Hf2ZnN [R-3m] was studied in RPA@r²SCAN (remark: doubtful: it includes the strain energy of another functional's geometry), where its heat of formation equals -0.9 eV/atom.